| Formula | Space group | System | Functional | Result |
|---|---|---|---|---|
| TiPtSi | F-43m | Mn substituting for Ti, 25% Mn | PBE | net spin magnetization integrated over the cell 3 μB; max. atomic spin moment ms 3.493 μB |
| In₂Al₂P₃As | Pmm2 | point defect Ge_Al (next to 4 P), 1 out of 8 | r2SCAN | lattice constant a 4.075 angstrom; b lattice parameter 8.111 angstrom; lattice parameter c 5.749 angstrom; mean dopant–neighbour distance over the 4 closest atoms 2.471 angstrom; volume change per atom 0.801 % |